First-principles data

r2SCAN with HSE06 band edges gives Mo on As's site in CsPbAsO4 (P21/m) (remark: further charges may be stable) an ε(+1/0) − Ev of 3.72 eV, an Ec − ε(+1/0) of 1.01 eV, an ε(0/−1) − Ev of 3.77 eV, an Ec − ε(0/−1) of 0.96 eV, an ε(−1/−2) − Ev of 4.40 eV and an Ec − ε(−1/−2) of 0.33 eV.

HSE06 predicts that F on Se's site in Cu2HfSe3 (C2/m) (site 4i at 0.42 0 0.65) has an ε(+1/0) − Ev of 1.21 eV and an Ec − ε(+1/0) of 0.06 eV.

HSE06 gives Te on Sb's site in DyPtSb (F-43m) (remark: 4f levels left out) an ε(+1/0) − Ev of 0.77 eV and an Ec − ε(+1/0) of 0.00 eV.

HSE06 gives hydrogen at an interstitial site (H(i)) in monoclinic AgCaLaTe3 (P2_1/m) an ε(+1/−1) − Ev of 0.87 eV and an Ec − ε(+1/−1) of 0.39 eV.

r2SCAN with HSE06 band edges predicts that hydrogen at an interstitial site (H(i)) in monoclinic Ag2CdS2Se2Si (C2) has an ε(+1/−1) − Ev of 1.25 eV and an Ec − ε(+1/−1) of 0.47 eV.

r2SCAN with HSE06 band edges gives a tantalum-on-magnesium antisite defect (Ta(Mg)) in corundum-type Mg4O9Ta2 (4d (1/3, 2/3, z) with z = 0.31) an ε(+3/+2) − Ev of 4.10 eV, an Ec − ε(+3/+2) of 1.86 eV, an ε(+2/+1) − Ev of 4.20 eV, an Ec − ε(+2/+1) of 1.75 eV, an ε(+1/0) − Ev of 4.95 eV and an Ec − ε(+1/0) of 1.01 eV.

DD-RSH-CAM predicts that a sulfur vacancy (V(S)) in rhombohedral ordered Cd0.8Zn0.2S (R3m) (3a site at (0, 0, 0.45)) (remark: further charges may be stable) has an ε(+2/0) − Ev of 2.13 eV and an Ec − ε(+2/0) of 0.64 eV.

HSE06 gives a substitutional boron impurity at the gallium site paired with fluorine at an interstitial site (B(Ga)–F(i)) in GaN (remark: B_Ga–F_i(+1) can rearrange into a lower defect; B_Ga–F_i can rearrange into a lower defect; the host may rearrange around B_Ga–F_i(+1)) an ε(+1/0) − Ev of 0.83 eV and an Ec − ε(+1/0) of 2.37 eV.